First-principles data

| crystal | symmetry | system | method | result |
|---|---|---|---|---|
| LaYSeS | R3m | - | r²SCAN | cell parameter a 4.082 Å; cell length c 20.54 Å |
| Co2Pt2Ni3 | R3m | Ag_Ni defect (site 2 of 3), 8.33% Ag | r²SCAN | cell parameter a 2.628 Å; cell length c 43.94 Å; avg. dopant–NN distance (12 neighbors) 2.649 Å; lattice volume change on a per-atom basis 1.724 % |